According to DFT (LDA), the (001) NaCl-type RbH surface (11.9-Å-thick slab) has a specific surface energy of 0.2 J/m^2. At the DFT (PBEsol) level, the (001) ordered Hf0.5Zr0.5O2 surface (space group P21) (5.2-Å-thick slab) shows an ionisation energy of 3.9 eV.